Computed values

Formula	Symmetry	Method	Density of states at the Fermi level [per eV per atom]
CrNi₈Ir₂	C2/m	r2SCAN	1.09
Sc₄Pb₂N	I4/mmm	r2SCAN	0.65
Nb₅Ir₇	Pmm2	r2SCAN	0.88
Ca₃Rh₄Sn₂	C2/m	r2SCAN	0.61
Er₄Ni₁₃C₄	Cmmm	r2SCAN	0.47
Mg₄InGa₂	P1	r2SCAN	0.32
Mg₂InSn₂	Cmmm	r2SCAN	0.39
NiRhPdAl	F-43m	r2SCAN	0.59